First-principles data

formula	case	functional	remark	result
a-HfO2 (F coverage: 6.7 nm⁻²)	MoO2Cl2 adsorbed on a full inhibitor layer of (dimethylamino)trimethylsilane (bound by SiMe3(NMe2) + F* → C2H6N* + SiC3H9F; 2.5 per nm²), less one molecule per cell,, at a gas pressure of 10 Pa, in a 1.19 nm² simulation cell	transition-state theory on r2SCAN+rVV10	not checked against measurements; one patch of a glass that a learned potential made; the slab has a lower form; with estimated vibrations	log10 θeq of the intact molecule at 400 °C, neglecting reactions -3.9
non-crystalline SiO2 with 4.1 surface OH groups per square nanometer	bis(ethylcyclopentadienyl)ruthenium adsorbed on a full inhibitor layer of (dimethylamino)dimethyl(3,3,3-trifluoropropyl)silane (bound by SiMe2(C2H4CF3)(NMe2) + H* → SiC5H10F3* + C2H7N; 2.1 per nm²), at a gas pressure of 10 Pa, in a 1.45 nm² simulation cell	transition-state theory on ωB97M-V//r2SCAN+rVV10	not checked against measurements; one patch of a glass that a learned potential made; the slab has a lower form; with estimated vibrations	log10 θeq of the intact molecule at 250 °C, neglecting reactions -6.2
clean tungsten (110) surface	H2 adsorbed on a full inhibitor layer of benzenethiol (bound by PhSH → C6H5S* + ½ H2; 2.0 per nm²), at a gas pressure of 10 Pa, in a 1.48 nm² simulation cell	transition-state theory on r2SCAN+rVV10	this method missed its lab check on layers' densities and losses	log10 θeq of the intact molecule at 250 °C, neglecting reactions -7.4
clean copper (111) surface	(1,3-cyclohexadiene)(methylcyclopentadienyl)iridium adsorbed on a full inhibitor layer of aniline (bound by aniline → C6H6N* + ½ H2; 5.4 per nm²), at a gas pressure of 10 Pa, in a 1.48 nm² simulation cell	transition-state theory on rev-vdW-DF2//r2SCAN+rVV10	not checked against measurements; with estimated vibrations	log10 θeq of the intact molecule at 250 °C, neglecting reactions -10.9
(0001) surface of wurtzite CoO bearing 5.7 bridging OH groups per square nanometre, representing cobalt native oxide	dicarbonyl(cyclopentadienyl)(ethyl)ruthenium adsorbed, at a gas pressure of 10 Pa, in a 1.40 nm² simulation cell	transition-state theory on HSE06-D3(BJ)//r2SCAN+rVV10	not checked against measurements	log10 θeq of the intact molecule at 250 °C, neglecting reactions -6.6
bare TiN(100)	tricarbonyl(trimethylenemethane)ruthenium adsorbed on a full inhibitor layer of CF3C2H4SH (bound by CF3C2H4SH → C3H4SF3* + ½ H2; 5.6 per nm²), less one molecule per cell,, 1.78 nm² cell, gas at 10 Pa	transition-state theory on r2SCAN+rVV10	not checked against measurements; its electronic state is in doubt; with estimated vibrations	log10 θeq of the intact molecule at 250 °C, neglecting reactions -8.3
bare β-Mo2N(001)	tetrakis(dimethylamido)hafnium adsorbed, at a gas pressure of 10 Pa, in a 1.44 nm² simulation cell	transition-state theory on rev-vdW-DF2//r2SCAN+rVV10	not checked against measurements; its electronic state is in doubt; r2SCAN+rVV10's magnetism here may be an artefact; the slab has a lower form	log10 θeq of the intact molecule at 250 °C, neglecting reactions 0.0
hydroxylated hexagonal La2O3(0001), with 10.0 OH per nm²	MoO2Cl2 adsorbed on a full inhibitor layer of aniline (bound by aniline + OH* → C6H6N* + H2O; 3.3 per nm²), 1.20 nm² cell, gas at 10 Pa	transition-state theory on r2SCAN+rVV10	not checked against measurements; the slab has a lower form; the surface has many forms, and lower ones may exist; with estimated vibrations	log10 θeq of the intact molecule at 400 °C, neglecting reactions -7.3
clean ruthenium (0001) surface	tris(acetylacetonato)ruthenium adsorbed on a full inhibitor layer of bis(dimethylamino)dimethylsilane (bound by SiMe2(NMe2)2 → SiC6H17N2* + ½ H2; 1.9 per nm²), at a gas pressure of 10 Pa, in a 1.57 nm² simulation cell	transition-state theory on r2SCAN+rVV10	not checked against measurements; with estimated vibrations	log10 θeq of the intact molecule at 250 °C, neglecting reactions -6.1
β-Si3N4(0001) with 6.0 OH and 6.0 NH per nm², carrying the product of O-H* + Ru(acac)2(CO)2 → O-Ru(acac)(CO)2* + Hacac	H2 adsorbed, at a gas pressure of 10 Pa, in a 1.50 nm² simulation cell	transition-state theory on ωB97M-V//r2SCAN+rVV10	not checked against measurements; the precursor's own reaction is doubtful; the slab has a lower form	log10 θeq of the intact molecule at 250 °C, neglecting reactions -7.6
non-crystalline InGaZnO4 with 6.9 surface OH groups per square nanometer	MoOCl4 adsorbed, at a gas pressure of 10 Pa, in a 1.16 nm² simulation cell	transition-state theory on rev-vdW-DF2//r2SCAN+rVV10	not checked against measurements; includes a rearrangement of the surface; one patch of a glass that a learned potential made; the adsorbed molecule has a nearly broken bond; the slab has a lower form	log10 θeq of the intact molecule at 250 °C, neglecting reactions 0.0
bare amorphous Al2O3 surface	(1-ethyl-1,4-cyclohexadiene)(ethylbenzene)ruthenium adsorbed, at a gas pressure of 10 Pa, in a 1.11 nm² simulation cell	transition-state theory on optB88-vdW//r2SCAN+rVV10	not checked against measurements; crowded by its periodic images; includes a rearrangement of the surface; one patch of a glass that a learned potential made	log10 θeq of the intact molecule at 250 °C, neglecting reactions 0.0
amorphous WO3 with 4.1 OH per nm² (a model of tungsten's native oxide), carrying the product of Ru(PhEt)(Et-chd) → Ru(PhEt)* + Et-chd	H2 adsorbed, at a gas pressure of 10 Pa, in a 1.46 nm² simulation cell	transition-state theory on optB88-vdW//r2SCAN+rVV10	not checked against measurements; its electronic state is in doubt; one patch of a glass that a learned potential made; the precursor's own reaction is doubtful	log10 θeq of the intact molecule at 250 °C, neglecting reactions -7.5
hydrogen-passivated Si0.5Ge0.5(100)-(2×1) surface with a single H on every dimer atom	SiH3Cl adsorbed, at a gas pressure of 10 Pa, in a 1.22 nm² simulation cell	transition-state theory on rev-vdW-DF2//r2SCAN+rVV10	not checked against measurements; one random arrangement of the alloy	log10 θeq of the intact molecule at 250 °C, neglecting reactions -9.2
bare NiSi(010), in the setting Pnma, whose b is the shortest axis	bis(ethylcyclopentadienyl)ruthenium adsorbed on a full inhibitor layer of aniline (bound by aniline → C6H6N* + H*; 2.7 per nm²), less one molecule per cell,, 1.13 nm² cell, gas at 10 Pa	transition-state theory on r2SCAN+rVV10	not checked against measurements; crowded by its periodic images; the slab has a lower form; with estimated vibrations	log10 θeq of the intact molecule at 250 °C, neglecting reactions -3.2
amorphous MoO3 with 4.1 OH per nm² (a model of molybdenum's native oxide)	(2,4-dimethylpentadienyl)(ethylcyclopentadienyl)ruthenium adsorbed, 1.46 nm² cell, gas at 10 Pa	transition-state theory on HSE06-D3(BJ)//r2SCAN+rVV10	not checked against measurements; an electron probably moves on adsorption; its electronic state is in doubt; one patch of a glass that a learned potential made; the adsorbed molecule is an ion	log10 θeq of the intact molecule at 250 °C, neglecting reactions 0.0
bare Mo(110)	Mo(CO)6 adsorbed on a full inhibitor layer of 3-hexyne (bound by hexyne → C6H9* + ½ H2; 3.3 per nm²), less one molecule per cell,, 1.54 nm² cell, gas at 10 Pa	transition-state theory on r2SCAN+rVV10	not checked against measurements; with estimated vibrations	log10 θeq of the intact molecule at 250 °C, neglecting reactions -10.4